HSE06 on r²SCAN geometries predicts that crystalline InGaZnO4 (R3m) at a substitutional Sb doping level of 3.1×10²¹/cm³ (Ga-site fraction 25%) (Ga and Zn ordered into separate layers, periodic C1h impurity centers in the neutral charge state, lattice vectors from r2SCAN before doping, SOC off) (remark: not checked against measurements) has a theoretical mean energy of the Sb p level in the gap above the valence band edge of 0.58 eV, a theoretical Sb p gap-state band bottom, measured from the valence-band maximum of 0.48 eV, a theoretical upper bound of the Sb p-derived gap state, referenced to the valence band edge of 0.65 eV, a Sb p gap-state occupancy of 100 % and a Sb-atom weight of the Sb p gap level of 31 %.